Crystal	Case	Functional	Remark	Adsorption energy per H2O relative to the bare film (negative if favorable) [eV]
freestanding (011)-oriented ZrO2 thin film 8 cation layers thick, cut from the ferroelectric orthorhombic Pca2_1 phase	polar axis: c, adsorbed H2O: 5 per face, cell area: 38 Å²	one-shot HSE06 on r²SCAN+rVV10 orbitals and geometries	the same calculation in r2SCAN+rVV10 missed its lab check; includes the effect of the field from its faces' net charge; the bare film is only metastable	-0.946
isolated slab with 6 metal-atom layers built from bulk antipolar Pbca Hf0.5Zr0.5O2 in the (100) orientation	Miller indices referred to a 10.0 × 5.2 × 5.1 Å cell, alternating Hf and Zr planes, 3 H2O adsorbed per 27 Å² cell on each surface	r²SCAN+rVV10	this method missed its lab check; the bare film is only metastable	-1.513